First-principles data

Calculations on the reaction [C2H5O]* + Mo(PhEt)2 → [C2H5O]Mo(PhEt)* + PhEt (Mo(PhEt)2 = bis(ethylbenzene)molybdenum) at a full inhibitor layer of ethanol (bound by EtOH → C2H5O* + ½ H2; 5.9 per nm²), less one molecule per cell, on clean Mo(110) surface (1.54 nm² periodic slab, gas held at 10 Pa) with transition-state theory on rev-vdW-DF2//r²SCAN+rVV10 (remark: not checked against measurements; a structure isn't fully relaxed; from a constrained structure, not a true saddle; the reference layer relaxed to a lower form; the separated products may be too high; with estimated vibrations) yield a log10 of the net rate per site in s⁻¹ at 150 °C, ignoring competing reactions of -25.4, a log10 of the net rate per site in s⁻¹ at 250 °C, ignoring competing reactions of -20.9 and a log10 of the net rate per site in s⁻¹ at 350 °C, ignoring competing reactions of -17.9.

With PBEsol on HSE06 geometries, we obtain for Be on Si's site in alpha-quartz SiO2 (P3221) (charge -1, spin 1/2, about C1 symmetry, nucleus: Si with 4 O at 1.61 to 1.62 Å, 4.25 Å from the atom with the most spin) (remark: the isotropic part lacks core polarization) a ²⁹Si a_iso of -2.99 MHz and a ²⁹Si dipolar hyperfine coupling T (A∥ = a_iso + 2T) of -0.41 MHz.